PBEsol gives Si: the Si(001) surface with 1 C, 2 O and 3 H added, structure ae08a0 an energy relative to the initial configuration of 0.37 eV.